parallel bilayer of Bi2Se3 in AbCaB CaBcA stacking, bottom-up stacking notation, uppercase anions / optB86b-vdW (remark: not checked against measurements) / interlayer shear mode (SM) frequency for rigid layers: 14.7 cm⁻¹ / rigid-layer breathing mode frequency: 19.2 cm⁻¹
a-SiO2 with 2.1 OSiMe3/nm² and 2.1 OH/nm², etch step (*O)3Si(OSi(CH3)3) + HF(g) + HF(g) → (*O)2SiF(OSi(CH3)3) + *OH + HF(g) (HF breaking the Si-O back bond, with a second HF as the proton's relay), scission of the 1.66 Å bond at the Si with starting Si-O bonds of 1.60, 1.60, 1.66 and 1.66 Å, in-plane cell area 1.45 nm² / r2SCAN+rVV10 (remark: not checked against measurements; one patch of a glass that a learned potential made; one site of one small amorphous model; the reference surface relaxed to a lower form) / pre-reaction coadsorption energy of the two molecules (negative values indicate binding): -0.99 eV / reaction energy from separated reactants to separated products: -0.93 eV / energy of the separated products relative to the separated reactants for the best site found: -1.46 eV / reaction energy from separated reactants to adsorbed products: -1.50 eV
bare (101)-oriented anatase TiO2 surface, etch step *OH + *OH → *O + H2O(g) (H2O forming from OH and a neighbouring OH; once the site has reacted with 2 HBr), simulation cell of 1.16 nm² / r2SCAN+rVV10 (remark: not checked against measurements; a higher saddle may lie on the way; includes a rearrangement after desorption; the initial surface may have a lower form) / effective barrier (largest energy rise from an earlier to a later state along the pathway, including desorption): 1.32 eV
amorphous-phase In2O3, In atom (bonded to 6 O; 3.16 Å from the defect) at an O vacancy holding two H (charge +2; as one H on metal and a hydroxyl; the missing O was bonded to 3 In; nearest metals In at 2.2 Å, In at 2.3 Å, In at 2.4 Å, In at 3.2 Å and In at 3.2 Å) / HSE06 on r2SCAN geometries (remark: such values missed their lab check, which had only other elements; a learned potential made the glass) / ¹¹⁵In quadrupole coupling C_Q (eQV_zz/h): -75 MHz
a-HfO2/a-In3GaZn2O8 stack, O atom (bonded to 1 Zn at 1.95 Å and 2 Hf at 2.09 to 2.16 Å; 3.1 Å from the defect's centre; 0.2 Å into the amorphous HfO2 from the interface) at interstitial O (charge -2; 0.8 Å into the amorphous In3GaZn2O8 from the interface) in a stack / PBEsol ΔSCF on HSE06 geometries (remark: atoms' shifts narrowly missed their lab check; one small model of the interface; includes a wider rearrangement of the stack) / EB − ⟨EB⟩ for O 1s (average taken inside the amorphous HfO2 without the defect): -0.22 eV / O 1s initial-state shift with respect to the average binding energy in the interior of the amorphous HfO2 without the defect: -0.07 eV / core-hole screening part of the oxygen 1s XPS peak shift from the mean position inside the defect-free amorphous HfO2 layer: -0.15 eV
OH-terminated monoclinic HfO2(001) (7.6 bridging OH nm⁻²), those unreacted O-H bonds that were held in place (2 per cell) around the step O-H* + MoO2Cl2 → O-MoO2Cl* + HCl, in-plane cell area of 1.1 nm² / finite-field PBEsol (remark: not checked against measurements; each bond is taken as a local mode) / total IR intensity of their stretching modes before the reaction step (electric field normal to the surface): 12 km/mol
amorphous In-Ga-Zn oxide (In:Ga:Zn = 1:3:2), O atom (bonded to 2 Ga and 1 Zn at 1.85 to 1.93 Å), defect-free, quenched sample 8 / HSE06 on r2SCAN geometries (remark: such values missed their lab check; a learned potential made the glass) / nuclear quadrupole coupling constant C_Q of ¹⁷O: 5.03 MHz
hafnium zirconate (HfZrO4) (Pc, monoclinic), W–vacancy defect pair (WHf–VHf), polar orthorhombic phase, Hf and Zr in alternate (001) planes, charge -3, spin 1/2, about C1 symmetry, nucleus: O with 1 W at 1.82 Å and 1 Zr at 2.13 Å, 1.82 Å from the atom with the most spin / PBEsol on HSE06 geometries / ¹⁷O A_iso: 1.57 MHz / electron–nuclear dipolar coupling constant T for ¹⁷O (A∥ = A_iso + 2T): -11.2 MHz / ¹⁷O NQCC: 2.57 MHz / local spin population from Voronoi analysis: 0.071 electrons